At the CHGNet 0.3.0 (machine-learned potential) level, GaAl₂P₃ [Cm, #8] (+4.5% uniaxial strain along [001]) shows a strain-induced change in total energy of 6.396 meV/atom and a uniaxial stress (tension positive) of 2.330 GPa.
At the DFT (LDA) level, Ba2HfPbO6 [P4/mmm] (+3% biaxial strain in the (001) plane) shows a strain-induced change in total energy of 26.77 meV/atom and a mean biaxial stress (tension positive) of 9.265 GPa.
According to MACE-MPA-0 (machine-learned potential), CdZnW₂O₈ [P2, #3] (-1% biaxial strain in the (001) plane) has a strain-induced change in total energy of 1.334 meV/atom and a mean biaxial stress (tension positive) of -1.765 GPa.
At the DFT-r2SCAN level, a sheet of ZrTiS2Se2 (+2% uniaxial strain along a shortest lattice vector) shows a strain-induced change in total energy of 3.001 meV/atom and a uniaxial stress as force per unit width (positive for tension) of 1.404 N/m.
At the PET-OMAD-S (machine-learned potential) level, Ge₃SiO₈ [Cmmm, #65] (+3% biaxial strain in the (001) plane) shows a strain-induced change in total energy of 17.38 meV/atom and a mean biaxial stress (tension positive) of 9.605 GPa.
According to SevenNet-l3i5 (machine-learned potential), MoRu₃ [P6₃/mmc, #194] (+3% biaxial strain in the (0001) plane) has a strain-induced change in total energy of 28.88 meV/atom and a mean biaxial stress (tension positive) of 9.691 GPa.
At the PET-MAD-S 1.6 (machine-learned potential) level, stannite-type CZTSe (-0.8% biaxial strain in the (001) plane) shows a strain-induced change in total energy of 0.642 meV/atom and a mean biaxial stress (tension positive) of -0.558 GPa.
At the PET-OMAD-S (machine-learned potential) level, a sheet of HfSnS2Se2 (+1% uniaxial strain in its plane, at right angles to a shortest lattice vector) shows a strain-induced change in total energy of 0.699 meV/atom and a uniaxial stress as force per unit width (positive for tension) of 0.544 N/m.
According to rigid-ion Morse (force field), Ge₂SnSiO₈ [Immm, #71] (-1.6% biaxial strain in the (010) plane) has a strain-induced change in total energy of 9.109 meV/atom and a mean biaxial stress (tension positive) of -9.555 GPa.
According to DFT (LDA), Zn₂GaAl₃O₈ [Cm, #8] (-3% biaxial strain in the (010) plane) has a strain-induced change in total energy of 17.10 meV/atom and a mean biaxial stress (tension positive) of -8.937 GPa.
At the PET-OMat-S (machine-learned potential) level, HfSi₂O₆ [C222, #21] (+1.5% shear strain between [001] and [100]) shows a strain-induced change in total energy of -0.019 meV/atom and a shear stress τ of 0.110 GPa.
According to DFT (LDA), ZrSiC₂ [R3m, #160] (+2.25% uniaxial strain along [0001], other dimensions held) has a strain-induced change in total energy of 7.504 meV/atom and a uniaxial stress (tension positive) of 8.186 GPa.